HSE06 gives melt-quenched amorphous Se₀.₄₈S₀.₃₂As₀.₂ (remark: a learned potential made the glass) a theoretical electronic gap not counting tail states of 2.39 eV.
HSE06 gives melt-quenched amorphous Te₀.₄₆₂As₀.₂₄S₀.₂₃₈Ga₀.₀₆ (remark: a learned potential made the glass) a theoretical electronic gap not counting tail states of 1.51 eV.
HSE06 gives melt-quenched amorphous Se-Te-Si (40 at.% Te and 20 at.% Si, balance Se) (remark: a learned potential made the glass) a theoretical electronic gap not counting tail states of 1.90 eV.
HSE06 gives melt-quenched amorphous Te₀.₆₇Ge₀.₃₃ (remark: a learned potential made the glass) a theoretical electronic gap not counting tail states of 1.23 eV.
HSE06 predicts that melt-quenched amorphous Te₀.₄₁₂Se₀.₃₃₈Ge₀.₂₅ (remark: a learned potential made the glass) has a theoretical electronic gap not counting tail states of 1.60 eV.
HSE06 gives melt-quenched amorphous Te₀.₃₄₄As₀.₂₇Ge₀.₁₈Si₀.₁₃Se₀.₀₇₆ (remark: a learned potential made the glass) a theoretical electronic gap not counting tail states of 1.51 eV.
HSE06 predicts that melt-quenched amorphous Te₀.₄₄₃S₀.₃₇₇Sb₀.₁₈ (remark: a learned potential made the glass) has a theoretical electronic gap not counting tail states of 1.37 eV.
HSE06 predicts that melt-quenched amorphous Ge₀.₄Se₀.₃₈₃Si₀.₁₇S₀.₀₄₇ (remark: a learned potential made the glass) has a theoretical electronic gap not counting tail states of 1.75 eV.